Computed values

At the LAK with a full core hole on r2SCAN geometries level, an O atom (of a hydroxyl; neighbours Zn at 2.21 Å (which has 4 O), In at 2.26 Å (6 O), In at 2.43 Å (6 O); H at 0.973 Å; 0.97 Å from the defect) at interstitial H (charge +1; as a hydroxyl; nearest metals Zn at 2.6 Å, In at 2.6 Å, In at 2.7 Å, Ga at 3.3 Å and Ga at 3.6 Å) in amorphous InGaZnO4 of low density (4.75 g/cm³) (remark: such values missed their lab check; a learned potential made the glass; includes a lasting rearrangement of the glass) shows an O K-edge NEXAFS onset shift referenced to the same atom without the defect of 2.58 eV and a ΔE_centroid (O K-edge XAS, relative to the same atom without the defect) of 0.63 eV.